{"formula": "Au3OPSe3", "sg": "Cm", "xc": "DFT-r2SCAN", "Au-site bond distance averaged over the first neighbor shell [angstrom]": 2.758}
{"formula": "Au8In2Sb", "sg": "C2/m", "xc": "DFT-PBEsol", "Au-site bond distance averaged over the first neighbor shell [angstrom]": 2.916}
{"formula": "AgAu3Sn3", "sg": "Cm", "xc": "DFT-PBEsol", "Au-site bond distance averaged over the first neighbor shell [angstrom]": 2.888}
{"formula": "Au2BiCs4P", "sg": "Amm2", "xc": "DFT-HSE06", "remark": "doubtful: two programs disagree under PBEsol", "Au-site bond distance averaged over the first neighbor shell [angstrom]": 2.369}